Hg4TeSeS2 (space group Cm) / revPBE / V/N: 29.8 A^3/atom
HfSi3O8 (space group P2), +1.5% biaxial strain in the (001) plane / PET-OMat-S (machine-learned potential) / V/N: 9.1 A^3/atom
rhombohedral Se6TiW2 (space group R-3, No. 148) / DFT-LDA / V/N: 19.4 A^3/atom
orthorhombic B2NP (space group Amm2, No. 38) / rVV10 / V/N: 12.8 A^3/atom